r2SCAN predicts that AlP (aluminum phosphide) (space group F4̄3m) (under (111)[1̄1̄2] shear, all other stress components relaxed) has a strain perpendicular to the slip plane at a shear strain of 1.4% of 0.0 %, a strain perpendicular to the slip plane at a shear strain of 3.5% of 0.0 %, a strain perpendicular to the slip plane at a shear strain of 7% of 0.1 %, a strain perpendicular to the slip plane at a shear strain of 10.5% of 0.2 %, a strain perpendicular to the slip plane at a shear strain of 14% of 0.4 % and a strain perpendicular to the slip plane at a shear strain of 17.5% of 0.8 %. r2SCAN gives BAs (space group F4̄3m) (isotropic in-plane tensile strain, (100) orientation, out-of-plane lattice spacing optimized) an out-of-plane strain at 0.8% biaxial strain of -0.4 %, an out-of-plane strain at 2% biaxial strain of -0.9 %, an out-of-plane strain at 4% biaxial strain of -1.8 %, an out-of-plane strain at 6% biaxial strain of -2.8 %, an out-of-plane strain at 8% biaxial strain of -3.8 % and an out-of-plane strain at 10% biaxial strain of -4.8 %. r2SCAN predicts that intermetallic Al₃Sc (space group Pm3̄m) (Cu3Au-type structure, (100) biaxial tension, in-plane strains equal, out-of-plane direction relaxed) (remark: past the first instability in r2SCAN) has an out-of-plane strain at 10% biaxial strain of -5.7 %, an out-of-plane strain at 10.5% biaxial strain of -6.3 %, an out-of-plane strain at 11% biaxial strain of -9.3 % and an out-of-plane strain at 12% biaxial strain of -12.0 %. PBEsol gives Ni (space group Fm3̄m) (under (110)[001] shear, all other stress components relaxed) (remark: past the first instability in PBEsol) a strain perpendicular to the slip plane at a shear strain of 32.4% of -1.1 %, a strain perpendicular to the slip plane at a shear strain of 33.2% of -1.7 % and a strain perpendicular to the slip plane at a shear strain of 35% of -3.7 %. r2SCAN predicts that an ordered alloy with Si on 1 of 8 P sites in InP (indium phosphide) (space group F4̄3m) (neutral In₈P₇Si supercell, space group F4̄3m, (111)[112̄] shear, all other stress components relaxed) has a strain perpendicular to the slip plane at a shear strain of 1.4% of 0.0 %, a strain perpendicular to the slip plane at a shear strain of 3.5% of -0.1 %, a strain perpendicular to the slip plane at a shear strain of 7% of -0.2 %, a strain perpendicular to the slip plane at a shear strain of 10.5% of -0.3 %, a strain perpendicular to the slip plane at a shear strain of 14% of -0.4 % and a strain perpendicular to the slip plane at a shear strain of 17.5% of -0.6 %. r2SCAN gives InN (indium nitride) (space group P6₃mc) (B4 structure, fully relaxed (pure) shear in the (101̄0)[1̄21̄0] system) a strain perpendicular to the slip plane at a shear strain of 1.4% of 0.0 %, a strain perpendicular to the slip plane at a shear strain of 3.5% of 0.1 %, a strain perpendicular to the slip plane at a shear strain of 7% of 0.4 %, a strain perpendicular to the slip plane at a shear strain of 10.5% of 0.8 %, a strain perpendicular to the slip plane at a shear strain of 14% of 1.2 % and a strain perpendicular to the slip plane at a shear strain of 17.5% of 1.8 %. r2SCAN gives BaF₂ (barium fluoride) (space group Fm3̄m) (fluorite, sheared on the (111) plane in the [112̄] direction, all other stresses relaxed to zero) a strain perpendicular to the slip plane at a shear strain of 1.4% of 0.0 %, a strain perpendicular to the slip plane at a shear strain of 3.5% of 0.0 %, a strain perpendicular to the slip plane at a shear strain of 7% of 0.0 %, a strain perpendicular to the slip plane at a shear strain of 10.5% of 0.0 %, a strain perpendicular to the slip plane at a shear strain of 14% of 0.1 % and a strain perpendicular to the slip plane at a shear strain of 17.5% of 0.2 %. r2SCAN predicts that GaSb (gallium antimonide) (space group F4̄3m) (under (111)[1̄1̄2] shear, all other stress components relaxed) has a strain perpendicular to the slip plane at a shear strain of 1.4% of 0.0 %, a strain perpendicular to the slip plane at a shear strain of 3.5% of 0.0 %, a strain perpendicular to the slip plane at a shear strain of 7% of 0.2 %, a strain perpendicular to the slip plane at a shear strain of 10.5% of 0.4 %, a strain perpendicular to the slip plane at a shear strain of 14% of 0.8 % and a strain perpendicular to the slip plane at a shear strain of 17.5% of 1.2 %. r2SCAN gives NiGe (nickel germanide) (space group Pnma) (MnP structure with b < a < c, sheared on the (010) plane in the [100] direction, remaining stresses relaxed to zero) a strain perpendicular to the slip plane at a shear strain of 18.6% of 6.7 % and a strain perpendicular to the slip plane at a shear strain of 21% of 8.6 %. r2SCAN predicts that CdTe (cadmium telluride) (space group F4̄3m) (under (110)[11̄0] shear, all other stress components relaxed) has a strain perpendicular to the slip plane at a shear strain of 1.4% of 0.0 %, a strain perpendicular to the slip plane at a shear strain of 3.5% of -0.1 %, a strain perpendicular to the slip plane at a shear strain of 7% of -0.3 %, a strain perpendicular to the slip plane at a shear strain of 10.5% of -0.7 %, a strain perpendicular to the slip plane at a shear strain of 14% of -1.3 % and a strain perpendicular to the slip plane at a shear strain of 17.5% of -2.0 %. r2SCAN predicts that AlN (aluminum nitride) (space group F4̄3m) (under (111)[112̄] shear, all other stress components relaxed) has a strain perpendicular to the slip plane at a shear strain of 1.4% of 0.0 %, a strain perpendicular to the slip plane at a shear strain of 3.5% of 0.0 %, a strain perpendicular to the slip plane at a shear strain of 7% of 0.0 %, a strain perpendicular to the slip plane at a shear strain of 10.5% of -0.1 %, a strain perpendicular to the slip plane at a shear strain of 14% of -0.3 % and a strain perpendicular to the slip plane at a shear strain of 17.5% of -0.5 %. r2SCAN gives intermetallic TiAl (space group P4/mmm) (L1₀, in-plane biaxial tension on (110) with ε_xx = ε_yy and σ_zz = 0, z normal to the plane) (remark: past the first instability in r2SCAN) an out-of-plane strain at 18% biaxial strain of -7.5 %, an out-of-plane strain at 20% biaxial strain of -7.9 %, an out-of-plane strain at 22% biaxial strain of -8.4 %, an out-of-plane strain at 24% biaxial strain of -8.9 % and an out-of-plane strain at 26% biaxial strain of -9.6 %. r2SCAN gives PdSi (space group Pnma) (MnP-type structure, axes b < a < c, in shear on (101) along [010], other stresses relaxed) a strain perpendicular to the slip plane at a shear strain of 15.8% of 3.3 % and a strain perpendicular to the slip plane at a shear strain of 17.5% of 4.3 %. r2SCAN predicts that NbN (niobium nitride) (space group Fm3̄m) (under (111)[1̄1̄2] shear, all other stress components relaxed) (remark: in r2SCAN the structure is unstable, or nearly so, even before it's strained) has a strain perpendicular to the slip plane at a shear strain of 21% of 8.9 %, a strain perpendicular to the slip plane at a shear strain of 24.5% of 10.4 %, a strain perpendicular to the slip plane at a shear strain of 28% of 11.7 %, a strain perpendicular to the slip plane at a shear strain of 29.9% of 12.3 %, a strain perpendicular to the slip plane at a shear strain of 31.5% of 12.7 % and a strain perpendicular to the slip plane at a shear strain of 33.2% of 13.1 %. r2SCAN gives HfN (hafnium nitride) (space group Fm3̄m) (under (111)[112̄] shear, all other stress components relaxed) a strain perpendicular to the slip plane at a shear strain of 21% of 4.1 % and a strain perpendicular to the slip plane at a shear strain of 24.5% of 5.4 %. r2SCAN predicts that an ordered alloy with Sn on 1 of 16 Ge sites in Ge (space group Fd3̄m) (neutral Ge₁₅Sn supercell, space group F4̄3m, (111)[112̄] shear, all other stress components relaxed) has a strain perpendicular to the slip plane at a shear strain of 1.4% of 0.0 %, a strain perpendicular to the slip plane at a shear strain of 3.5% of 0.1 %, a strain perpendicular to the slip plane at a shear strain of 7% of 0.2 %, a strain perpendicular to the slip plane at a shear strain of 10.5% of 0.3 %, a strain perpendicular to the slip plane at a shear strain of 14% of 0.4 % and a strain perpendicular to the slip plane at a shear strain of 17.5% of 0.4 %.